Computed values

Formula	Symmetry	Case	Theory	Result
ZnAl2Te4	I-42m	wavelength: 193	HSE06 with independent particles	optical absorption coefficient at 193 nm (HSE06 bands) 157.75 per μm; independent-particle optical dielectric constant from the HSE06 band structure 6.96
Ru1 Si7	R-3	wavelength: 193	HSE06 with independent particles	optical absorption coefficient at 193 nm (HSE06 bands) 194.24 per μm; independent-particle optical dielectric constant from the HSE06 band structure 22.61
N1 O1 Ta1	Pca2_1	wavelength: 193	HSE06 with independent particles	optical absorption coefficient at 193 nm (HSE06 bands) 110.92 per μm; independent-particle optical dielectric constant from the HSE06 band structure 6.55; Vd (HSE06 bands) 16.5
Ca1 Co1 La1 O6 Pt1	Pc	wavelength: 193	HSE06 with independent particles	optical absorption coefficient at 193 nm (HSE06 bands) 73.92 per μm; independent-particle optical dielectric constant from the HSE06 band structure 5.96